First-principles data

At the r2SCAN+rVV10 level, the reaction OH(surface) + 1/2 F2(g) → F(surface) + 1/2 O2(g) + 1/2 H2(g) on (0001)-oriented 4H-SiC bearing a single OH on every first-layer Si, following ligand exchange of OH for F at an areal density of 3.1 × 10¹⁴ cm⁻² (0.98 nm² supercell) (remark: this method missed its lab check on metals; on the hexagonally stacked one of this polytype's two terraces; the starting surface has a lower form) shows a ΔEr averaged over coverage from 0 to this value of -0.57 eV.

According to ωB97M-V//r2SCAN+rVV10, Cl2 on Cl-terminated Si0.5Ge0.5(100)-(2×1), with one Cl per dimer atom (coverage 0.82 per nm², reacted: split into 2 × Cl (on Si), 1 Cl-Cl bond opened) (remark: not checked against measurements; one random arrangement of the alloy; other products may be lower) has an energy of reactive adsorption from the gas phase, negative for exothermic adsorption of -1.97 eV.

At the harmonic transition-state theory on r2SCAN+rVV10//rev-vdW-DF2 level, SiBrI2* → SiI2* + Br* on the Si-terminated tetragonal MoSi2(112) surface (remark: the same calculation in rev-vdW-DF2 missed its lab check on barriers; a pose with a barely broken bond is lower; the surface itself rearranges) shows a log10 of the reverse rate constant in s⁻¹ at 300 °C, per site at unit coverages of 3.3.

At the r2SCAN+rVV10 level, TiCl4/Au(111), clean surface (molecularly adsorbed at 0.86 per nm²) (remark: the real surface's reconstruction is left out) shows a net charge of the adsorbed species by Bader partitioning of -0.06 e and a ΔΦ_ads of -0.20 eV.

According to r2SCAN-D4//ωB97X-D3(BJ), the reactant complex of the gas-phase reaction Mo(MeCp)(CO)(NO) + cyclo[NHSiH2NHSiH2] → MoH(cyclo[NSiH2NHSiH2])(MeCp)(CO)(NO) (singlet; second reactant: a molecular model of a silazane ring of two Si; surface modeled: silicon nitride) (remark: not checked against measurements; a structure keeps a stray imaginary mode) has a H_rel (298 K, separated reactants as zero) of -174.2 kJ/mol.

According to harmonic transition-state theory on optB88-vdW//rev-vdW-DF2, the reaction TiCpCl3* + SiI3* → TiCpCl2* + SiClI3* on Si-terminated C54-TiSi2(111) (remark: the same calculation in rev-vdW-DF2 missed its lab check on barriers; DFT didn't follow the whole path; further bonds break past the saddle) has a base-10 logarithm of the per-site forward rate constant in s⁻¹ at 200 °C and unit coverages of 2.7, a base-10 logarithm of the per-site forward rate constant in s⁻¹ at 300 °C and unit coverages of 4.3, a base-10 logarithm of the per-site forward rate constant in s⁻¹ at 400 °C and unit coverages of 5.4 and a log10 of the reverse rate constant in s⁻¹ at 300 °C, per site at unit coverages of 11.1.

According to transition-state theory on r2SCAN+rVV10, a single Co adatom on Co(0001) with a quarter monolayer of I (remark: not checked against measurements; the added element's arrangement is assumed; the prefactor is assumed, and may be tenfold off) has an adatom hop rate per path along the easy diffusion direction at 25 °C of 5.5e+08 s⁻¹, an adatom hop rate per path along the easy diffusion direction at 100 °C of 4.5e+09 s⁻¹, an adatom hop rate per path along the easy diffusion direction at 250 °C of 5.3e+10 s⁻¹ and an adatom hop rate per path along the easy diffusion direction at 400 °C of 2.2e+11 s⁻¹.

According to PBE0-D3(BJ) on r2SCAN+rVV10 geometries, the reaction Si-CH3 + NH3 → Si-NH2 + CH4 of one molecule with one Si-CH3 bond in organosilicate glass (SiCOH) in porous form (methyl:Si = 2:3, cell formula Si27C18O45H54) (at a typical Si–C linkage of 1.84 Å, target Si bonded to 3 O and 1 C, leaving C to 3 H and 1 Si, with Si–C–X angles of 111°, 111° and 112°) (remark: not checked against measurements; the glass is a bond-switching model) has an E(pre-reaction complex) − E(empty glass) − E(free molecule) of -0.28 eV.